When P at the fcc Cu Σ13(510)[001] STGB (substituting for Cu, 1.02 solute atoms per nm²) is calculated with DFT (r2SCAN), the shortest P-Cu distance is 2.26 Å, the Bader charge of the P solute is -0.56 e and the expansion normal to the boundary, relative to the clean one is -0.02 Å.